Computed values

[PBEsol ΔSCF on r2SCAN+rVV10 geometries] fluorinated m-HfO2(-111) at a coverage of 18.3 F atoms nm⁻², surface Hf atom (bonded to 5 F and 3 O; 2.1 Å below the adsorbate-free surface's top heavy atom; one of 2 alike) beside intact adsorbed TiCl4, coverage 0.76 per nm² (remark: its lab check passed, but had no case like this; the surface is metastable, as it has a lower form; partly dissociated, with a bond stretched by over 18%; its calibration, in a metal, may not carry over; a bond of the surface opens; less sure for a transition metal in a compound): BE(Hf 4f7/2) relative to E_vac of the surface prior to adsorption (single-line experimental calibration) = 23.73 eV